Calculated properties

crystal & space group & case & method & hole mass (harmonic mean over directions) [m_e] \\
\hline
monoclinic Ga2AlBAs4 & Pm & +1.5% axial strain in the [100] direction & MS2 & 0.168 \\